Calculated properties

OH⁻ + Ti(OH)3 fragmentation channel of gas-phase Ti(OH)4⁻ | ωB97M-V//ωB97X-D3(BJ) (remark: not checked against measurements) | reaction energy for dissociation at 0 K 3.15 eV
gas-phase dissociation Ir(NMe2)3⁻ → Ir(NMe2)2⁻ + NMe2 | ωB97M-V//ωB97X-D3(BJ) (remark: not checked against measurements) | reaction energy for dissociation at 0 K 1.91 eV
gas-phase dissociation 1,3,5-C6H3F3⁻ → C6H3F2⁻ (SMILES Fc1c[c]cc(F)c1) + F, parent molecule: 1,3,5-trifluorobenzene | ωB97M-V//ωB97X-D3(BJ) (remark: not checked against measurements; the ion is at best metastable) | reaction energy for dissociation at 0 K 3.22 eV
reaction SeHI⁺(g) → SeH(g) + I⁺(g) | ωB97M-V//ωB97X-D3(BJ) (remark: not checked against measurements) | reaction energy for dissociation at 0 K 2.99 eV